DFT results

an unsupported 8-cation-layer Hf0.5Zr0.5O2 (112) slab cleaved from the tetragonal P42/nmc phase (indexed on a 3.6 × 3.6 × 5.2 Å cell, Hf and Zr in alternate planes, with 1 × (O replaced by NH) on each face per 37 Å² cell) was studied in LDA on r2SCAN+rVV10 geometries (remark: not checked against measurements; it may have no barrier to the lower form; rough, as the bare film leaves this phase; only metastable), where its energy change from the bare film (per O replaced by NH, taking up NH3 and giving off H2O, negative if favorable) equals 1.257 eV.